Calculated properties

Task: estimate the r²SCAN result for LiYPd2 [Fm-3m].
Answer: volume 18.1 Å³/atom

Q: What does r2SCAN+rVV10 give for ZnGa2Sn2S8 [P-4]?
A: The volume is 23.2 Å³/atom.

Q: What does r²SCAN give for ZrCuAu [I4mm]?
A: The volume is 17.1 Å³/atom.

Q: What does GGA-PBE give for Zn3S2F2 [I-4m2]?
A: The volume is 17.5 Å³/atom.